Simulation summary

Calculations on γ-TeO2 in P212121 with r2SCAN yield a formation energy of -1.1 eV atom⁻¹. Measurements on TeO2 (P41212) find a formation enthalpy of -77.1 kcal/mol (298 K).